Simulation summary

r2SCAN+rVV10 predicts that Al cluster with 6 atoms on H-covered Si(111), at one H per top Si atom (remark: this method missed its lab check; reactions weren't searched for, so a lower one may exist) has an energy of the surface-bond-breaking configuration relative to the lowest-energy intact configuration of -2.53 eV.